Simulation summary

## GaAlBAs3 (Imm2), (100) surface, 5.6 Å film
DFT (PBEsol) results
remark: doubtful
work function φ: 4.98 eV

## (110) Zr2RuZn surface (P4/mmm), film thickness 11.5 Å
DFT (PBEsol) results
density of states within about 0.2 eV of the Fermi energy: 0.558 states/eV per atom

## trirutile NiTa2O6, C_Ni, 1-in-4 replacement
DFT (PBEsol) results
net spin magnetisation per cell: 6 Bohr magnetons
largest local spin magnetic moment μ_spin: 1.580 Bohr magnetons

## Y2ScAlO6 (P21/c), Lu substituting for Y, 1 in 8
r2SCAN meta-GGA results
substitutional energy: 0.20 eV

## (001) NiAu8 surface (I4/mmm), film thickness 4.0 Å
PBEsol+SOC results
surface energy γ: 1.37 J m⁻²

## SrMoO4 (Cmcm), (100) surface, 7.6 Å film
HSE06 hybrid DFT results
E_vac − E_CBM: 2.71 eV

## (100) ordered Y2Si0.5Ge0.5S surface (I-4m2), film thickness 8.5 Å
DFT (PBEsol) results
surface energy γ: 0.85 J m⁻²

## ordered PbSe0.375Te0.625 (Pmm2), V_Se⁰ (site 3 of 3), supercell of 32 atoms
HSE06 hybrid DFT results
remark: doubtful
theoretical HOMO-LUMO energy gap ΔEHL: 0.488 eV

## Mg2RuFeO6 (R3), Li_i⁰, supercell of 40 atoms
SCAN+rVV10 results
net spin magnetisation per cell: 31 Bohr magnetons
largest local spin magnetic moment μ_spin: 4.106 Bohr magnetons

## Mn2As2O7 (C2/m)
HSE12 results
remark: not the ground state
largest local spin magnetic moment μ_spin: 4.634 Bohr magnetons

## Mg3FeAl9Si5 (P31m), Bi_Si (site 2 of 2), 1-in-15 replacement
BLYP results
density of states within about 0.4 eV of the Fermi energy: 0.250 states/eV per atom

## CaMg6VO8 (P4/mmm), Vac_O⁰ (next to 5 Mg and 1 V), 32-atom simulation cell, with respect to the elemental phases
DFT (PBEsol) results
ΔEf: 6.20 eV

## Pd3CuGa2 (P4/mmm)
DFT (PBEsol) results
remark: without LO-TO splitting
highest phonon wavenumber at q = 0 (without LO–TO splitting): 205 1/cm

## BaSbAs2 (C2/m)
LAK results
density of states within about 0.4 eV of the Fermi energy: 0.058 states/eV per atom

## MgPt8 (I4/mmm)
PET-OMAD-S (machine-learned potential) results
K0: 241 GPa

## Nb4AlC2P (P-6m2), Ge_Al, 1-in-4 replacement
r2SCAN meta-GGA results
density of states within about 0.4 eV of the Fermi energy: 0.376 states/eV per atom

## CuInGa4Se8 (P-42m), Ga_i⁰, 28-atom simulation cell, with respect to the elemental phases
SevenNet-l3i5 (machine-learned potential) results
ΔEf: 1.26 eV

## W2ReS5Se (Cm), nanosheet, layer number N = 1
r2SCAN+D3(BJ) results
density of states within about 0.2 eV of the Fermi energy: 0.435 states/eV per atom

## Fr4ZnP2 (R-3m), V_Zn⁰, 28-atom simulation cell, with respect to the elemental phases
DFT (PBEsol) results
ΔEf: 2.74 eV

## ordered TaW0.5Mo1.5N2 (P4mm), O_N (site 2 of 4), 1-in-16 replacement
PBEsol+DMFT results
maximum long-time d-shell magnetic moment in the paramagnetic phase: 0.085 Bohr magnetons
instantaneous d-shell moment (maximum over sites): 1.696 Bohr magnetons

## Nb2MoVS8 (P-6m2), Br_S (site 2 of 4), 1-in-24 replacement
r2SCAN+D3(BJ)-ATM results
density of states within about 0.4 eV of the Fermi energy: 0.400 states/eV per atom
spin polarisation of the electronic states near the Fermi level: -25.76 %
net spin magnetisation per cell: 7.013 Bohr magnetons
largest local spin magnetic moment μ_spin: 1.023 Bohr magnetons

## BaCaSn (Pnma), (001) surface, 4.8 Å film
PBEsol+D3(BJ) results
valence band maximum below the vacuum level: 1.17 eV

## (0001) CoAl3 surface (P63/mmc), film thickness 3.7 Å
r2SCAN+rVV10 results
work function φ: 3.98 eV

## Sr2Mg2Sb3 (P-1), neutral Mg vacancy (site 2 of 2), 28-atom cell, from the pure elements
HSE06 hybrid DFT results
remark: doubtful: it includes the strain energy of another functional's geometry
ΔEf: 2.70 eV